DFT results

According to GGA-PBEsol, a neutral O monovacancy (next to 2 Ga, 1 In and 1 Zn) in indium gallium zinc oxide (InGaZnO4) [Imma] (relative to the pure elements, supercell of 28 atoms) has a defect formation energy of 4.26 eV. According to GGA-PBEsol, a neutral Al monovacancy (site 3 of 6) in intermetallic TaNbMo2Al12 [Pmmm] (relative to the pure elements, supercell of 32 atoms) has a defect formation energy of 1.31 eV. According to LDA, a neutral Zr interstitial in HfZrO4 [P-4m2] (under -0.75% of biaxial strain in the (001) plane, 24-atom cell, from the pure elements) (remark: doubtful) has a defect formation energy of 2.90 eV. At the PET-OMat-S+D3(BJ) (machine-learned potential) level, a neutral Sc monovacancy in cadmium scandium oxide (CdSc2O4) [Fd-3m] (relative to the pure elements, supercell of 28 atoms) shows a defect formation energy of 13.36 eV. At the optB86b-vdW level, a neutral Sn interstitial in SnGeSSe [R3m] (relative to the pure elements, supercell of 28 atoms) (remark: doubtful: it includes the strain energy of another functional's geometry) shows a defect formation energy of 2.20 eV. According to GGA-PBE, a neutral N monovacancy (site 2 of 8) in Si5GeN8 [Pm] (relative to the pure elements, supercell of 28 atoms) (remark: doubtful: it includes the strain energy of another functional's geometry) has a defect formation energy of 4.86 eV. According to GGA-PBE, a neutral O vacancy (site 2 of 3) in RuIr3O8 [Cmmm] (24-atom cell, from the pure elements) has a defect formation energy of 3.32 eV. At the r²SCAN level, a neutral B interstitial in C15 CaIr2 [Fd-3m] (24-atom cell, Ca-rich) (remark: doubtful: it includes the strain energy of another functional's geometry) shows a defect formation energy of 1.74 eV. At the PET-OMAD-S (machine-learned potential) level, a neutral Zn-on-Cd antisite (site 2 of 2) in MgCd2ZnO4 [Pm] (32-atom cell, from the pure elements) shows a defect formation energy of -0.83 eV. According to LDA, a neutral Ni monovacancy in nickel platinum fluoride (NiPtF6) [R-3] (relative to the pure elements, supercell of 32 atoms) (remark: doubtful) has a defect formation energy of 4.39 eV. According to MACE-MPA-0 (machine-learned potential), a neutral Cd monovacancy in spinel CdCr2Se4 (relative to the pure elements, supercell of 28 atoms) has a defect formation energy of 1.36 eV. At the MACE-MPA-0+D3(BJ) (machine-learned potential) level, a neutral S monovacancy in Mo4SSe4Te3 [P3m1] (relative to the pure elements, supercell of 48 atoms) shows a defect formation energy of 3.47 eV.